Simulation summary

Task: estimate the LAK result for Fr2MoOI5 (space group I4mm, #107) (-4.5% uniaxial strain along [110], other dimensions held) (remark: not the ground state).
Answer: net magnetization 0.1 μ_B/atom

Q: What does BLYP give for KTiF2BrCl (space group I4/mmm, #139)?
A: The net magnetization is 0.2 μ_B/atom.

Task: estimate the r2SCAN result for MgZrCo4 (space group F-43m, #216).
Answer: net magnetization 0.9 μ_B/atom

Q: What does TM give for vanadium disulfide (VS2) (space group R-3m, #166) (+1.6% biaxial strain in the (0001) plane)?
A: The net magnetization is 0.2 μ_B/atom.